Task: estimate the HSE06 ΔSCF on r2SCAN geometries result for a pair made of substitutional zinc on the gallium site and a lithium interstitial defect (Zn_{Ga}–Li_{i}) in beta-Ga2O3 (charge 0, on the Ga site with 6 O at 1.94 to 2.07 Å, atom: Li with 4 O at 1.81 to 2.11 Å, 1 Zn at 2.25 Å and 1 Ga at 2.33 Å, part of the defect) (remark: such values missed their lab check, which had only other elements).
Answer: Li 1s XPS chemical shift vs. Li on the Ga site (q = -2) 1.32 eV